Simulation summary

Compound  Space group  Case  Method  Remark  Result
InGaSeTe  -  ultrathin sheet  SCAN  doubtful  E_vac − E_VBM 5.3 eV
ordered Cu2Sb0.5As0.5  P4mm  v_Cu⁰ (next to 1 As, 4 Cu and 4 Sb), supercell size: 24 atoms, reference: pure elements  MACE-MPA-0 (machine-learned potential)  -  ΔEf 0.0 eV
WHfSTe3  P3m1  Ta substituting for Hf, 1 in 4  rev-vdW-DF2  doubtful  unit-cell parameter c 13.67 Å
gallium phosphide  P3m1  Si_P, 1 of 18 replaced  PBE+D3(BJ)  doubtful  cell spin magnetic moment 0.000 Bohr magnetons; largest single-site spin moment (m_max) 0.000 Bohr magnetons